Simulation summary

Formula	Symmetry	System	Functional	Remark	Result	experiment
CoZnO2	P3m1	+0.75% biaxial strain in the (0001) plane	DFT-PBE	not the ground state	lattice constant a 3.265 Å; lattice constant c 5.274 Å; density 5.331 g/cm³; mean distance to the nearest neighbour 1.988 Å; shortest distance from O to its first shell of neighbours 1.986 Å; longest distance from O to its first shell of neighbours 2.009 Å	-
In3AlO6	R3	-1.6% biaxial strain in the (0001) plane	DFT-PBE	-	lattice constant a 5.305 Å; lattice constant c 14.46 Å; density 6.605 g/cm³; mean distance to the nearest neighbour 2.001 Å; shortest distance from O to its first shell of neighbours 1.919 Å; longest distance from O to its first shell of neighbours 2.294 Å	-
TaInS2	P-6m2	-	DFT-PBE	-	lattice constant a 3.328 Å; lattice constant c 8.973 Å; density 6.944 g/cm³; mean distance to the nearest neighbour 2.589 Å	-
FeCoNi2	R-3m	-	DFT-PBEsol	-	lattice constant a 2.455 Å; lattice constant c 24.28 Å; density 9.124 g/cm³; mean distance to the nearest neighbour 2.455 Å	-
VSnS2Se2	P3m1	+1.5% biaxial strain in the (0001) plane	PBE+D3(BJ)	-	lattice constant a 3.585 Å; lattice constant c 11.66 Å; density 5.011 g/cm³; mean distance to the nearest neighbour 2.547 Å; shortest distance from Sn to its first shell of neighbours 2.558 Å; longest distance from Sn to its first shell of neighbours 2.561 Å	-
TaW2N3	P-62c	+2.4% biaxial strain in the (0001) plane	DFT-PBE	-	lattice constant a 5.143 Å; lattice constant c 5.697 Å; density 15.03 g/cm³; mean distance to the nearest neighbour 2.228 Å; shortest distance from Ta to its first shell of neighbours 2.229 Å; longest distance from Ta to its first shell of neighbours 2.229 Å	-
AgTaO3	R-3c	-	DFT-PBEsol	-	lattice constant a 5.478 Å; lattice constant c 13.82 Å; density 9.344 g/cm³; mean distance to the nearest neighbour 2.066 Å; shortest distance from Ag to its first shell of neighbours 2.362 Å; longest distance from Ag to its first shell of neighbours 2.362 Å	AgTaO3 (perovskite type): density 9.244 g/cm³ (X-ray cell volume)
Sb8Te3Se9	Pm	-0.5% uniaxial strain along [010]	PBE+D3(BJ)	-	lattice constant a 11.43 Å; lattice constant b 4.031 Å; lattice constant c 11.98 Å; density 6.218 g/cm³; mean distance to the nearest neighbour 2.725 Å; shortest distance from Te to its first shell of neighbours 2.939 Å	-
Pb4Zn2SeTe5	Pm	-1% uniaxial strain along [100]	DFT-PBE	-	lattice constant a 7.702 Å; lattice constant b 4.464 Å; lattice constant c 12.38 Å; density 6.740 g/cm³; mean distance to the nearest neighbour 2.846 Å; shortest distance from Se to its first shell of neighbours 2.935 Å	-
MgGe2PbO5	P3m1	at 1.5 GPa	rVV10	-	lattice constant a 3.358 Å; lattice constant c 13.39 Å; density 5.804 g/cm³; mean distance to the nearest neighbour 2.120 Å; shortest distance from Mg to its first shell of neighbours 1.939 Å; longest distance from Mg to its first shell of neighbours 1.939 Å	-
PdCo2NiO4	P2/m	-2.25% biaxial strain in the (100) plane	DFT-PBE	-	lattice constant a 4.986 Å; lattice constant b 2.780 Å; lattice constant c 5.883 Å; density 7.281 g/cm³; mean distance to the nearest neighbour 1.869 Å; shortest distance from O to its first shell of neighbours 1.841 Å	-
Sn2Ge5Si	C2	-	DFT-PBEsol	-	lattice constant a 8.308 Å; lattice constant b 11.63 Å; lattice constant c 5.877 Å; density 5.198 g/cm³; mean distance to the nearest neighbour 2.479 Å	-
Hg2PbP2	P-4m2	-	DFT-PBE	-	lattice constant a 3.915 Å; lattice constant c 7.860 Å; density 9.238 g/cm³; mean distance to the nearest neighbour 2.843 Å; shortest distance from Hg to its first shell of neighbours 2.797 Å; longest distance from Hg to its first shell of neighbours 2.839 Å	-
WMo3N2	Cm	-1.5% biaxial strain in the (001) plane	DFT-r2SCAN	-	lattice constant a 9.002 Å; lattice constant b 4.181 Å; lattice constant c 8.535 Å; density 11.62 g/cm³; mean distance to the nearest neighbour 2.100 Å; shortest distance from Mo to its first shell of neighbours 2.092 Å	-
BaSeO4	F-43m	at 5 GPa	DFT-PBEsol	-	lattice constant a 7.365 Å; density 4.661 g/cm³; mean distance to the nearest neighbour 1.883 Å; shortest distance from Ba to its first shell of neighbours 3.044 Å; longest distance from Ba to its first shell of neighbours 3.044 Å; change in volume -8.336 %	-
GeC	I-4m2	-	DFT-PBEsol	-	lattice constant a 3.202 Å; lattice constant c 23.84 Å; density 5.750 g/cm³; mean distance to the nearest neighbour 1.910 Å	-
Rh3AgB4	Pmm2	+1.5% uniaxial strain along [001]	DFT-PBE	doubtful	lattice constant a 3.608 Å; lattice constant b 3.712 Å	-
W3Mo	R-3m	+1% biaxial strain in the (0001) plane	DFT-r2SCAN	-	lattice constant a 9.051 Å; lattice constant c 2.723 Å; density 16.70 g/cm³; mean distance to the nearest neighbour 2.723 Å; shortest distance from W to its first shell of neighbours 2.723 Å; longest distance from W to its first shell of neighbours 2.766 Å	-
BiSb3SeTe5	R3m	+1.5% uniaxial strain along [1-100]	PBE+D3(BJ)	-	lattice constant a 4.305 Å; lattice constant c 58.84 Å; density 6.877 g/cm³; mean distance to the nearest neighbour 3.012 Å; shortest distance from Sb to its first shell of neighbours 2.849 Å; longest distance from Sb to its first shell of neighbours 3.179 Å	-
NbZrV2Si4	Pmm2	at 8 GPa	DFT-r2SCAN	-	lattice constant a 3.518 Å; lattice constant b 7.088 Å; lattice constant c 4.630 Å; density 5.729 g/cm³; mean distance to the nearest neighbour 2.486 Å; shortest distance from Si to its first shell of neighbours 2.413 Å	-
LiW2O4	Fd-3m	at 3 GPa	DFT-PBEsol	-	lattice constant a 8.259 Å; density 10.35 g/cm³; mean distance to the nearest neighbour 1.855 Å; shortest distance from O to its first shell of neighbours 1.767 Å; longest distance from O to its first shell of neighbours 1.767 Å; change in volume -1.492 %	-
Ag2AuBr3	P-3m1	-	DFT-PBEsol	-	lattice constant a 4.029 Å; lattice constant c 9.719 Å; density 7.929 g/cm³; mean distance to the nearest neighbour 2.832 Å	-
HfZrO4	Pmmn	+1.6% biaxial strain in the (001) plane	DFT-PBE	-	lattice constant a 3.663 Å; lattice constant b 3.663 Å; lattice constant c 10.45 Å; density 7.906 g/cm³; mean distance to the nearest neighbour 2.087 Å; shortest distance from O to its first shell of neighbours 2.082 Å	-
Ca2AsCl	P3m1	+1.5% biaxial strain in the (0001) plane	DFT-PBEsol	-	lattice constant a 4.377 Å; lattice constant c 7.154 Å; density 2.665 g/cm³; mean distance to the nearest neighbour 2.818 Å; shortest distance from As to its first shell of neighbours 2.845 Å; longest distance from As to its first shell of neighbours 2.962 Å	-